the reaction Ti(N(CH3)2)3(Cp)* → Ti(N(CH3)2)3* + (Cp)* on Si-terminated C54-TiSi2(111) by RPBE//rev-vdW-DF2 (remark: this method puts whole depositions too far uphill; the surface itself rearranges) => reaction energy (each species adsorbed separately) 0.00 eV
diamond cubic silicon, substitutional Ir dopant (Ir<sub>Si</sub>), charge 0, spin 1/2, about C3v symmetry, nucleus: Si with 4 Si at 2.35 to 2.36 Å, 7.62 Å from the atom with the most spin, mean of 3 alike by HSE06 (remark: rough, as it's sensitive to the k-mesh; the isotropic part lacks core polarization) => principal ²⁹Si hyperfine value (smallest in size) -3.93 MHz, principal ²⁹Si hyperfine value (middle in size) -3.99 MHz, principal ²⁹Si hyperfine value (largest in size) -7.21 MHz
ZnO (P63mc) with Hf on 2.78% of the Zn sites (1.2×10²¹ cm⁻³), periodic array of neutral dopants, at the undoped r2SCAN lattice, no spin-orbit coupling by r²SCAN (remark: not checked against measurements) => shift of the valence band edge on doping (aligned at the host's cores) -0.005 eV, spectral weight kept by the valence band edge 83 %, share of the valence band edge on Hf 0.1 %, shift of the conduction band edge on doping (aligned at the host's cores) -0.066 eV, spectral weight kept by the conduction band edge 99 %, share of the conduction band edge on Hf 1.5 %
the gas-phase reaction MoBr4 + SiH4 → MoHBr3 + SiH3Br by transition-state theory on ωB97M-V//PBE0-D3(BJ) (remark: not checked against measurements; oxidative addition wasn't searched) => log10 of the rate per molecule in s⁻¹ under 100 Pa of the co-reactant (200 °C) -7.3, log10 of the rate per molecule in s⁻¹ under 100 Pa of the co-reactant (300 °C) -5.4, log10 of the rate per molecule in s⁻¹ under 100 Pa of the co-reactant (400 °C) -4.0
uncovered (0001) face of ruthenium, surface Ru atom (bonded to 9 Ru, and to O of the adsorbate; level with the adsorbate-free surface's top heavy atom) beside reacted HCOOH (split into CHO2 (on Ru) and H (on Ru)), coverage 0.99 per nm² by r²SCAN on r²SCAN+rVV10 geometries (remark: other products may be lower) => Bader charge of Ru (ground state) 0.18 e, Bader charge of Ru (with the core hole, counting its charge) -0.12 e
F_O defect in amorphous InGaZnO<sub>4</sub> with a low mass density of 4.75 g cm⁻³, at an O site originally bonded to Ga at 1.88 Å, Zn at 2.01 Å, In at 2.26 Å, In at 2.45 Å, Fermi level at the conduction band minimum, against ½F2 and ½O2 by HISS (remark: a learned potential made the glass; not checked against measurements; one site in one model) => formation energy (charge +1) -0.40 eV, formation energy (charge -1) -0.70 eV
reaction MoO2Br2(g) + CH3OH(g) → Mo(s) + HCHO(g) + O2(g) + 2 HBr(g) by CCSD(T) with measured sublimation enthalpies => reaction enthalpy at 298 K 5.54 eV
extra O atom at an interstitial site in a stack of amorphous HfO<sub>2</sub> between TaN(001) electrodes, 1.9 Å from the electrode's outer plane at interface 2, 8.0×10¹³ per cm² by HSE06 (remark: one site in one model; includes a wider rearrangement of the stack; not checked against measurements) => formation energy at the electrode's Fermi level (against O2 molecules) -4.14 eV